formula & system & method & remark & smallest bonded Si–Ni distance [angstrom] & distance from Si to its farthest bonded Ni neighbor [angstrom] & d(Si–O_ads) [angstrom] & d(Si–Ru_ads) [angstrom] \\
\hline
pristine (010) facet of Pnma NiSi (smallest lattice constant b) & surface Si atom (bonded to 4 Ni, and to O and Ru of the adsorbate; 0.2 Å above the adsorbate-free surface's top heavy atom) beside reacted RuO4 (split into O3Ru (on Ni and Si) and O (on Si)), coverage 0.89 per nm² & r²SCAN+rVV10 & the thin slab distorts; the surface is metastable, as it has a lower form; other products may be lower & 2.23 & 2.63 & 1.60 & 2.41 \\